Q: What does HISS give for 2H-MoTe2 ((11-20) in-plane biaxial strain of +0.75%)?
A: The calculated band gap is 1.26 eV.
Experiment gives unstrained MoTe2 (2H, P63/mmc) a band gap of 1.0 eV (indirect, bulk).

Q: What does r²SCAN give for trigonal Co2Ni3Pt in P3m1 ((0001) in-plane biaxial strain of -2.4%)?
A: The density of states within about 0.2 eV of the Fermi level is 1.019 states/eV per atom, the spin polarisation near the Fermi level is -74.35 % and the largest spin moment on one atom is 2.056 μB.